bare germanium (001) wafer surface, 2×1 reconstructed, reaction AsH3(g) → AsH2* + H* (dissociative adsorption; AsH2 goes to the Ga atom and H to the Ge atom) at the two atoms of one dimer (bare Ge and bare Ga), periodic surface cell, 2.56 nm² / r2SCAN+rVV10 / r(As-Ga), bond formed, in the product geometry 2.43 angstrom / r(H-Ge), bond formed, in the product geometry 1.54 angstrom
clean In<sub>0.5</sub>Ga<sub>0.5</sub>P (110) facet, reaction AsH3(g) → AsH2* + H* (dissociative adsorption; AsH2 goes to the Ga atom and H to the P atom) at two bonded surface atoms (bare Ga and bare P), periodic surface cell, 1.36 nm² / r2SCAN+rVV10 (remark: one random arrangement of the alloy) / r(As-Ga), bond formed, in the product geometry 2.44 angstrom / r(H-P), bond formed, in the product geometry 1.42 angstrom